| crystal | symmetry | case | method | remark | result |
|---|---|---|---|---|---|
| BaIn2Se2S2 | Cccm, orthorhombic | mobile holes (h⁺) | HSE06 + spin-orbit coupling | - | highest power factor over relaxation time (300 K) 6.5 ×10¹⁰ W/(m K² s); highest power factor over relaxation time (600 K) 18 ×10¹⁰ W/(m K² s); highest power factor over relaxation time (900 K) 28 ×10¹⁰ W/(m K² s) |
| BeP2O6 (beryllium metaphosphate) | C2221, orthorhombic | - | r2SCAN | has imaginary modes; without LO-TO splitting | top optical phonon 1406 cm-1 |
| Nb2V2C3 | C2/m, monoclinic | - | r2SCAN | - | highest mode slope 4.2 cm-1/GPa; highest mode Gruneisen parameter 1.40; least Gruneisen parameter of modes from 50 cm-1 0.63; bulk modulus 235 GPa |
| RuBi4I2 | I4/m, tetragonal | for T = 300 K | r2SCAN+rVV10 | - | median free path (heat carriers) 17 nm; median speed (heat carriers) 1.6 km/s; median lifetime (heat carriers) 14 ps |